Simulation summary

| Crystal | Symmetry | Case | Method | Cleavage energy [J/m2] |
|---|---|---|---|---|
| monoclinic Se4TeZr | P2/m | 2D sheet, 1 ML | r2SCAN+D3(BJ) | 0.32 |